{"formula": "MgCd2HgSe4", "sg": "I-42m", "case": "Bi substituting for Mg, 1 in 4", "xc": "hybrid DFT (HSE06)", "calculated largest eigenvalue gap in the neighborhood of the Fermi level [eV]": 1.146, "calculated ε(lowest unoccupied) − ε(highest occupied) [eV]": 0.000}
{"formula": "ordered K0.5Na0.5C", "sg": "Pnma, #62", "xc": "DFT (LDA)", "calculated Eg [eV]": 3.9}
{"formula": "MnNi5(100) surface", "sg": "Cmmm, #65", "case": "3.5 Å film", "xc": "DFT (r2SCAN)", "net spin moment [μB/atom]": 1.4}
{"formula": "Ga2GeO5", "sg": "Pnnm, #58", "case": "Ga-site Cd (6-fold site), 1 in 8", "xc": "r2SCAN+rVV10", "remark": "doubtful: the moment doesn't fit the electron count, so bands are partly filled on this k-mesh", "net spin magnetic moment per cell [Bohr magnetons]": 0.500, "largest on-site spin moment [Bohr magnetons]": 0.121}
{"formula": "Ca4O3F2(110) surface", "sg": "C2/m, #12", "case": "12.6 Å film", "xc": "SevenNet-0+D3(BJ) (machine-learned potential)", "surface energy per unit area [J m⁻²]": 1.6}
{"formula": "Co2AgAl4", "sg": "R3m, #160", "xc": "DFT (PBEsol)", "volume [Å^3/atom]": 14}
{"formula": "HfSnPtS6", "sg": "Cm, #8", "xc": "r2SCAN+D3(BJ)", "electron band mass [m_e]": 1.11}
{"formula": "KGeO6I", "sg": "P312", "xc": "hybrid DFT (HSE06)", "calculated Eg [eV]": 4.8}
{"formula": "CaMg6VO8", "sg": "P4/mmm, #123", "case": "neutral O vacancy (next to 5 Mg and 1 V), 32-atom cell", "xc": "DFT (r2SCAN)", "net spin magnetic moment per cell [Bohr magnetons]": 6, "largest on-site spin moment [Bohr magnetons]": 2.368}
{"formula": "ordered Hg0.5Zn0.5S0.5Se0.5", "sg": "Pm, #6", "case": "neutral S-on-Se antisite defect (next to 3 Hg and 1 Zn), 32-atom cell", "xc": "hybrid DFT (HSE06)", "average outward movement of the atoms coordinating the defect site [Å]": -0.085, "largest host-atom relaxation distance [Å]": 0.102}
{"formula": "Mn2Ge(001) surface", "sg": "I4/mmm, #139", "case": "6.1 Å film", "xc": "hybrid DFT (HSE06)", "remark": "doubtful: the cells may be in different spin or electronic states, so their differences needn't come from the stated change", "net spin moment [μB/atom]": 2.3}
{"formula": "Mn5ZnGa4", "sg": "P4/mmm, #123", "case": "Ga-site Ge (site 1 of 2), 25% Ge", "xc": "DFT (PBEsol)", "density of states within about 0.4 eV of the Fermi energy [states/eV per atom]": 0.612, "spin polarisation in the vicinity of the Fermi level [%]": -32.45, "net spin magnetic moment per cell [Bohr magnetons]": 11.82, "largest on-site spin moment [Bohr magnetons]": 2.533}
{"formula": "LaBiRu2O6", "sg": "R3, #146", "case": "neutral Ru vacancy (site 2 of 2), 30-atom cell, from the pure elements", "xc": "SevenNet-l3i5 (machine-learned potential)", "remark": "doubtful: the cell, or its vacuum, may be too small for this result", "formation energy E_f [eV]": -1.2}
{"formula": "Cu7Ge", "sg": "Fm-3m", "case": "Sb substituting for Ge, 1 in 4", "xc": "r2SCAN+SOC", "remark": "doubtful", "density of states within about 0.4 eV of the Fermi energy [states/eV per atom]": 0.297}
{"formula": "ruthenium metal(11-20) surface", "sg": "R-3m, #166", "case": "5.4 Å film", "xc": "hybrid DFT (HSE06)", "density of states within about 0.2 eV of the Fermi energy [states/eV per atom]": 0.732}
{"formula": "LaPtPdIn(11-20) surface", "sg": "P-6m2, #187", "case": "4.6 Å film", "xc": "DFT (r2SCAN)", "density of states within about 0.2 eV of the Fermi energy [states/eV per atom]": 0.452}